DFT results

Crystal, Space group, System, Method, Remark, Result
YCu4Al8, I4/mmm, -, GGA-PBE, -, density of states within about 0.4 eV of the Fermi level 0.274 states/eV per atom
Mo4 Nb3 Ta1 W4, Cm, uniaxial strain ε = +3% along [100], PBE+rVV10L, "doubtful: the k-mesh, or the interpolation on it, may be too coarse", density of states within about 0.4 eV of the Fermi level 0.578 states/eV per atom
Cd1 Co1 O2, P4̄m2, uniaxial strain ε = +0.5% along [110], GGA-PBEsol, doubtful, density of states within about 0.4 eV of the Fermi level 0.501 states/eV per atom
ordered W₀.₃₇₅Mo₀.₆₂₅N, Cm, ε_biax = +1% in the (001) plane, GGA-PBE, -, "density of states within about 0.4 eV of the Fermi level 0.390 states/eV per atom; energy relative to the unstrained cell 3.116 meV/atom; mean in-plane stress, positive in tension 4.827 GPa"